When the initial uptake of (ethylcyclopentadienyl)(pyrrolyl)ruthenium with no inhibitor on bare Mo(110) as against amorphous SiO₂ with 4.1 × 10¹⁴ OH/cm² (at 10 Pa precursor) is calculated with transition-state theory on rev-vdW-DF2//r2SCAN+rVV10 (no better than guessing on published processes) (remark: this method missed its lab check on sticking probabilities; first steps on ideal surfaces, not a film's selectivity; one patch of a glass that a learned potential made; the limits are for a further step that takes 1 s or no time; the slab has a lower form; this approach missed its lab check on selectivity; uptake on Mo(110) may be too high; uptake on SiO2 is rough), the log10 uptake-rate ratio, Mo(110) over SiO₂, at 150 °C (lower bound) is 0.0 and the orders of magnitude by which uptake on Mo(110) is faster than on SiO₂ at 150 °C, upper limit is 6.9.